First-principles data

crystal, symmetry, functional, remark, result
tetragonal ZrSn2, I4/mcm, r2SCAN, -, ρ 6.77 g/cm^3; cohesive energy 4.29 eV/atom; total DOS at the Fermi energy 0.371 per eV per atom
rhombohedral Au3SbS3, R3c, r2SCAN, -, shallow-acceptor binding energy (hydrogenic effective-mass model) 65.6 meV; effective acceptor Bohr radius a_A 9.0 Å; hydrogenic donor ionization energy E_D 34.7 meV; orbit radius of a donor electron in the hydrogenic model 16.8 Å; effective static dielectric constant seen by a point charge 12.3
orthorhombic CsCu6O8, Pmmm, r2SCAN, -, shear modulus G 21 GPa; Young's modulus of elasticity 56 GPa
tetragonal Na2O2, I4_1/acd, r2SCAN, -, calculated electronic band gap 3.25 eV
trigonal BeAl2C2, P3m1, r2SCAN, -, ρ 3.15 g/cm^3; energy relative to competing phases 116 meV/atom; cohesive energy 5.37 eV/atom
triclinic Li2Mo3S4, P-1, HSE06, -, calculated electronic band gap 2.11 eV
Pd6Au3H, Pmmn, r2SCAN, -, incompressibility 168 GPa
orthorhombic YInAl2O6, Pmc2_1, r2SCAN, -, formation energy per atom -3.08 eV/atom
rhombohedral LiSiB6, R-3m, r2SCAN, -, ρ 2.39 g/cm^3; energy relative to competing phases 110 meV/atom; cohesive energy 5.52 eV/atom
rhombohedral LiAlTe2, R3, r2SCAN+rVV10, -, incompressibility 15 GPa
LiHoGe2Te4, Cmmm, r2SCAN+rVV10, 4f levels left out, calculated smallest direct gap 0.58 eV
monoclinic K2VSbS5, P2_1/m, QSGW with the vertex, -, QP energy gap at the vertex-corrected QSGW level 2.60 eV; vertex-corrected QSGW direct band gap 2.60 eV
hexagonal Ti2Ge, P6_3/mmc, r2SCAN, -, largest site-resolved magnetic moment 0.41 Bohr magnetons; magnetisation μ_0M 0.00 T; magnitude of the spin polarization at the Fermi level 0.00 %; FM stabilisation energy against the most favourable competing order -7 meV per magnetic atom
tetragonal MnGa4Al, I4/mcm, r2SCAN, -, net magnetization 0.00 μ_B/atom
orthorhombic SrNd3Os4Si12, Imm2, r2SCAN, -, ρ 7.46 g/cm^3; energy relative to competing phases 43 meV/atom; total DOS at the Fermi energy 0.34 per eV per atom
rhombohedral BaGe6, R-3m, r2SCAN+rVV10, -, ρ 5.48 g/cm^3; energy relative to competing phases 73 meV/atom; cohesive energy 4.00 eV/atom; total DOS at the Fermi energy 0.05 per eV per atom